Calculated properties

compound  space group  system  method  result
trigonal LiScSeS  P3m1, No. 156  2 + 2 superlattice  PBEsol  theoretical VBM–CBM gap 0.78 eV
Li4TeSeO6  P1  1 + 1 superlattice  LDA  ΔH_f -1.84 eV atom⁻¹